Simulation summary

| Compound | Space group | System | Functional | Volume [Å³ per atom] |
|---|---|---|---|---|
| Al$_4$Ba$_2$Ga$_3$Ge | P-4m2 | +1.5% biaxial strain in the (001) plane | r²SCAN | 23.2 |